Simulation summary

r²SCAN gives LuY7O12 (I212121, No. 24) an RMS atomic displacement (O, a axis, 298 K) of 0.074 Å, an rms vibrational amplitude of O in the b direction at 298 K of 0.074 Å and an rms thermal displacement of O atoms parallel to c at 298 K of 0.074 Å. r2SCAN+rVV10 predicts that CsHg2Br5 (P21/m, No. 11) has an RMS atomic displacement (Br, a axis, 298 K) of 0.189 Å, an rms vibrational amplitude of Br in the b direction at 298 K of 0.180 Å and an rms thermal displacement of Br atoms parallel to c at 298 K of 0.200 Å. r²SCAN predicts that MgIn2HfO6 (R3) has an rms thermal displacement of O atoms parallel to c at 298 K of 0.079 Å and an rms vibrational amplitude of oxygen in a direction perpendicular to c at 298 K of 0.072 Å. r²SCAN predicts that CaLaGaO4 (Pnma, No. 62) has an RMS atomic displacement (Ca, a axis, 298 K) of 0.086 Å, an rms vibrational amplitude of Ca in the b direction at 298 K of 0.076 Å, an rms thermal displacement of Ca atoms parallel to c at 298 K of 0.079 Å, an RMS atomic displacement (La, a axis, 298 K) of 0.070 Å, an rms vibrational amplitude of La in the b direction at 298 K of 0.073 Å and an rms thermal displacement of La atoms parallel to c at 298 K of 0.078 Å. r2SCAN+rVV10 predicts that RbCdAuS2 (Pcca, No. 54) has an RMS atomic displacement (Au, a axis, 298 K) of 0.142 Å, an rms vibrational amplitude of Au in the b direction at 298 K of 0.147 Å, an rms thermal displacement of Au atoms parallel to c at 298 K of 0.173 Å, an RMS atomic displacement (S, a axis, 298 K) of 0.147 Å, an rms vibrational amplitude of S in the b direction at 298 K of 0.151 Å and an rms thermal displacement of S atoms parallel to c at 298 K of 0.155 Å. r²SCAN gives AgHg2PO4 (Pbam, No. 55) an RMS atomic displacement (Ag, a axis, 298 K) of 0.166 Å, an rms vibrational amplitude of Ag in the b direction at 298 K of 0.109 Å, an rms thermal displacement of Ag atoms parallel to c at 298 K of 0.113 Å, an RMS atomic displacement (Hg, a axis, 298 K) of 0.135 Å, an rms vibrational amplitude of Hg in the b direction at 298 K of 0.148 Å and an rms thermal displacement of Hg atoms parallel to c at 298 K of 0.082 Å. r²SCAN gives BaTe3O7 (P21/c, No. 14) an RMS atomic displacement (Ba, a axis, 298 K) of 0.110 Å, an rms vibrational amplitude of Ba in the b direction at 298 K of 0.127 Å, an rms thermal displacement of Ba atoms parallel to c at 298 K of 0.119 Å, an RMS atomic displacement (Te, a axis, 298 K) of 0.101 Å, an rms vibrational amplitude of Te in the b direction at 298 K of 0.094 Å and an rms thermal displacement of Te atoms parallel to c at 298 K of 0.100 Å. r²SCAN predicts that RbSmO2 (R-3m) has an rms thermal displacement of Rb atoms parallel to c at 298 K of 0.103 Å, an rms vibrational amplitude of rubidium in a direction perpendicular to c at 298 K of 0.116 Å, an rms thermal displacement of Sm atoms parallel to c at 298 K of 0.082 Å, an rms vibrational amplitude of samarium in a direction perpendicular to c at 298 K of 0.064 Å, an rms thermal displacement of O atoms parallel to c at 298 K of 0.089 Å and an rms vibrational amplitude of oxygen in a direction perpendicular to c at 298 K of 0.083 Å. r2SCAN+U gives ZnMnCr2F8 (C2/m, No. 12) an RMS atomic displacement (Cr, a axis, 298 K) of 0.100 Å, an rms vibrational amplitude of Cr in the b direction at 298 K of 0.086 Å, an rms thermal displacement of Cr atoms parallel to c at 298 K of 0.086 Å, an RMS atomic displacement (F, a axis, 298 K) of 0.127 Å, an rms vibrational amplitude of F in the b direction at 298 K of 0.130 Å and an rms thermal displacement of F atoms parallel to c at 298 K of 0.109 Å. r2SCAN+U predicts that MnHfO3 (R-3) has an rms thermal displacement of Mn atoms parallel to c at 298 K of 0.083 Å, an rms vibrational amplitude of manganese in a direction perpendicular to c at 298 K of 0.080 Å, an rms thermal displacement of Hf atoms parallel to c at 298 K of 0.069 Å, an rms vibrational amplitude of hafnium in a direction perpendicular to c at 298 K of 0.062 Å, an rms thermal displacement of O atoms parallel to c at 298 K of 0.083 Å and an rms vibrational amplitude of oxygen in a direction perpendicular to c at 298 K of 0.077 Å. r2SCAN+U gives Zn2FeCr3O8 (R-3m, No. 166) an rms thermal displacement of O atoms parallel to c at 298 K of 0.067 Å and an rms vibrational amplitude of oxygen in a direction perpendicular to c at 298 K of 0.067 Å. r2SCAN+U gives Ba4FeTaO8 (Cmmm, No. 65) an RMS atomic displacement (Ta, a axis, 298 K) of 0.057 Å, an rms vibrational amplitude of Ta in the b direction at 298 K of 0.063 Å, an rms thermal displacement of Ta atoms parallel to c at 298 K of 0.057 Å, an RMS atomic displacement (O, a axis, 298 K) of 0.092 Å, an rms vibrational amplitude of O in the b direction at 298 K of 0.086 Å and an rms thermal displacement of O atoms parallel to c at 298 K of 0.092 Å. r2SCAN+U predicts that Ca2Mo3O8 (P-1, No. 2) has an RMS atomic displacement (O, a axis, 298 K) of 0.085 Å, an rms vibrational amplitude of O in the b direction at 298 K of 0.082 Å and an rms thermal displacement of O atoms parallel to c at 298 K of 0.085 Å. r²SCAN gives Hf2Ni2InBi (I-42d, No. 122) an rms thermal displacement of Hf atoms parallel to c at 298 K of 0.066 Å, an rms vibrational amplitude of hafnium in a direction perpendicular to c at 298 K of 0.066 Å, an rms thermal displacement of Ni atoms parallel to c at 298 K of 0.069 Å, an rms vibrational amplitude of nickel in a direction perpendicular to c at 298 K of 0.069 Å, an rms thermal displacement of In atoms parallel to c at 298 K of 0.067 Å and an rms vibrational amplitude of indium in a direction perpendicular to c at 298 K of 0.070 Å. r2SCAN+U predicts that Na2Co(HPO3)2 (P212121) has an RMS atomic displacement (Na, a axis, 298 K) of 0.147 Å, an rms vibrational amplitude of Na in the b direction at 298 K of 0.145 Å, an rms thermal displacement of Na atoms parallel to c at 298 K of 0.120 Å, an RMS atomic displacement (Co, a axis, 298 K) of 0.085 Å, an rms vibrational amplitude of Co in the b direction at 298 K of 0.088 Å and an rms thermal displacement of Co atoms parallel to c at 298 K of 0.088 Å. r²SCAN predicts that Dy2HfS5 (Pnma, No. 62) has an RMS atomic displacement (Dy, a axis, 298 K) of 0.083 Å, an rms vibrational amplitude of Dy in the b direction at 298 K of 0.075 Å, an rms thermal displacement of Dy atoms parallel to c at 298 K of 0.079 Å, an RMS atomic displacement (Hf, a axis, 298 K) of 0.074 Å, an rms vibrational amplitude of Hf in the b direction at 298 K of 0.070 Å and an rms thermal displacement of Hf atoms parallel to c at 298 K of 0.070 Å. r²SCAN predicts that K2Pd3S4 (Fddd, No. 70) has an RMS atomic displacement (K, a axis, 298 K) of 0.210 Å, an rms vibrational amplitude of K in the b direction at 298 K of 0.208 Å, an rms thermal displacement of K atoms parallel to c at 298 K of 0.167 Å, an RMS atomic displacement (Pd, a axis, 298 K) of 0.122 Å, an rms vibrational amplitude of Pd in the b direction at 298 K of 0.131 Å and an rms thermal displacement of Pd atoms parallel to c at 298 K of 0.141 Å. r2SCAN+rVV10 gives Ba5SrTe6 (C2/m, No. 12) an RMS atomic displacement (Te, a axis, 298 K) of 0.115 Å, an rms vibrational amplitude of Te in the b direction at 298 K of 0.115 Å and an rms thermal displacement of Te atoms parallel to c at 298 K of 0.115 Å. r²SCAN gives CuIrSiS4 (Imma, No. 74) an RMS atomic displacement (Si, a axis, 298 K) of 0.069 Å, an rms vibrational amplitude of Si in the b direction at 298 K of 0.077 Å, an rms thermal displacement of Si atoms parallel to c at 298 K of 0.064 Å, an RMS atomic displacement (S, a axis, 298 K) of 0.066 Å, an rms vibrational amplitude of S in the b direction at 298 K of 0.065 Å and an rms thermal displacement of S atoms parallel to c at 298 K of 0.064 Å. r2SCAN+rVV10 gives Ba3GdInS6 (R-3c, No. 167) an rms thermal displacement of Ba atoms parallel to c at 298 K of 0.099 Å, an rms vibrational amplitude of barium in a direction perpendicular to c at 298 K of 0.097 Å, an rms thermal displacement of Gd atoms parallel to c at 298 K of 0.079 Å, an rms vibrational amplitude of gadolinium in a direction perpendicular to c at 298 K of 0.091 Å, an rms thermal displacement of In atoms parallel to c at 298 K of 0.079 Å and an rms vibrational amplitude of indium in a direction perpendicular to c at 298 K of 0.091 Å. r²SCAN predicts that Sc3SnS6 (R-3, No. 148) has an rms thermal displacement of Sc atoms parallel to c at 298 K of 0.087 Å, an rms vibrational amplitude of scandium in a direction perpendicular to c at 298 K of 0.093 Å, an rms thermal displacement of Sn atoms parallel to c at 298 K of 0.100 Å, an rms vibrational amplitude of tin in a direction perpendicular to c at 298 K of 0.093 Å, an rms thermal displacement of S atoms parallel to c at 298 K of 0.093 Å and an rms vibrational amplitude of sulfur in a direction perpendicular to c at 298 K of 0.097 Å. r²SCAN gives Ca4Al2Si2O11 (C2, No. 5) an RMS atomic displacement (Ca, a axis, 298 K) of 0.093 Å, an rms vibrational amplitude of Ca in the b direction at 298 K of 0.085 Å, an rms thermal displacement of Ca atoms parallel to c at 298 K of 0.072 Å, an RMS atomic displacement (Al, a axis, 298 K) of 0.062 Å, an rms vibrational amplitude of Al in the b direction at 298 K of 0.060 Å and an rms thermal displacement of Al atoms parallel to c at 298 K of 0.061 Å. r2SCAN+U gives NbVO4 (P2/c) an RMS atomic displacement (Nb, a axis, 298 K) of 0.063 Å, an rms vibrational amplitude of Nb in the b direction at 298 K of 0.059 Å, an rms thermal displacement of Nb atoms parallel to c at 298 K of 0.057 Å, an RMS atomic displacement (V, a axis, 298 K) of 0.061 Å, an rms vibrational amplitude of V in the b direction at 298 K of 0.064 Å and an rms thermal displacement of V atoms parallel to c at 298 K of 0.059 Å. r²SCAN gives Sn3SbF9 (Pbcm, No. 57) an RMS atomic displacement (Sn, a axis, 298 K) of 0.147 Å, an rms vibrational amplitude of Sn in the b direction at 298 K of 0.139 Å, an rms thermal displacement of Sn atoms parallel to c at 298 K of 0.143 Å, an RMS atomic displacement (Sb, a axis, 298 K) of 0.143 Å, an rms vibrational amplitude of Sb in the b direction at 298 K of 0.123 Å and an rms thermal displacement of Sb atoms parallel to c at 298 K of 0.133 Å. r²SCAN gives Hf2FePtBi2 (I-42d, No. 122) an rms thermal displacement of Bi atoms parallel to c at 298 K of 0.068 Å and an rms vibrational amplitude of bismuth in a direction perpendicular to c at 298 K of 0.068 Å. r²SCAN gives MgAs2O6 (P-31m, No. 162) an rms thermal displacement of Mg atoms parallel to c at 298 K of 0.073 Å, an rms vibrational amplitude of magnesium in a direction perpendicular to c at 298 K of 0.077 Å, an rms thermal displacement of As atoms parallel to c at 298 K of 0.062 Å, an rms vibrational amplitude of arsenic in a direction perpendicular to c at 298 K of 0.050 Å, an rms thermal displacement of O atoms parallel to c at 298 K of 0.069 Å and an rms vibrational amplitude of oxygen in a direction perpendicular to c at 298 K of 0.065 Å. r²SCAN gives Cu2MnAlSe4 (I-4) an rms thermal displacement of Cu atoms parallel to c at 298 K of 0.128 Å, an rms vibrational amplitude of copper in a direction perpendicular to c at 298 K of 0.129 Å, an rms thermal displacement of Mn atoms parallel to c at 298 K of 0.114 Å, an rms vibrational amplitude of manganese in a direction perpendicular to c at 298 K of 0.120 Å, an rms thermal displacement of Al atoms parallel to c at 298 K of 0.109 Å and an rms vibrational amplitude of aluminum in a direction perpendicular to c at 298 K of 0.109 Å. r2SCAN+rVV10 gives MgGa2Te4 (R-3m, No. 166) an rms thermal displacement of Mg atoms parallel to c at 298 K of 0.167 Å, an rms vibrational amplitude of magnesium in a direction perpendicular to c at 298 K of 0.160 Å, an rms thermal displacement of Ga atoms parallel to c at 298 K of 0.135 Å, an rms vibrational amplitude of gallium in a direction perpendicular to c at 298 K of 0.123 Å, an rms thermal displacement of Te atoms parallel to c at 298 K of 0.129 Å and an rms vibrational amplitude of tellurium in a direction perpendicular to c at 298 K of 0.132 Å. r²SCAN gives SrMgSi2 (Pnma, No. 62) an RMS atomic displacement (Si, a axis, 298 K) of 0.087 Å, an rms vibrational amplitude of Si in the b direction at 298 K of 0.093 Å and an rms thermal displacement of Si atoms parallel to c at 298 K of 0.085 Å. r²SCAN gives Gd3WO6Cl3 (P63/m, No. 176) an rms thermal displacement of Gd atoms parallel to c at 298 K of 0.075 Å, an rms vibrational amplitude of gadolinium in a direction perpendicular to c at 298 K of 0.077 Å, an rms thermal displacement of W atoms parallel to c at 298 K of 0.058 Å, an rms vibrational amplitude of tungsten in a direction perpendicular to c at 298 K of 0.059 Å, an rms thermal displacement of O atoms parallel to c at 298 K of 0.079 Å and an rms vibrational amplitude of oxygen in a direction perpendicular to c at 298 K of 0.082 Å. r²SCAN predicts that InAlMoO6 (P42nm, No. 102) has an rms thermal displacement of In atoms parallel to c at 298 K of 0.056 Å, an rms vibrational amplitude of indium in a direction perpendicular to c at 298 K of 0.071 Å, an rms thermal displacement of Al atoms parallel to c at 298 K of 0.058 Å, an rms vibrational amplitude of aluminum in a direction perpendicular to c at 298 K of 0.068 Å, an rms thermal displacement of Mo atoms parallel to c at 298 K of 0.049 Å and an rms vibrational amplitude of molybdenum in a direction perpendicular to c at 298 K of 0.057 Å. r²SCAN gives SrPdF4 (I4/mcm, No. 140) an rms thermal displacement of Sr atoms parallel to c at 298 K of 0.099 Å, an rms vibrational amplitude of strontium in a direction perpendicular to c at 298 K of 0.091 Å, an rms thermal displacement of Pd atoms parallel to c at 298 K of 0.082 Å, an rms vibrational amplitude of palladium in a direction perpendicular to c at 298 K of 0.090 Å, an rms thermal displacement of F atoms parallel to c at 298 K of 0.116 Å and an rms vibrational amplitude of fluorine in a direction perpendicular to c at 298 K of 0.119 Å.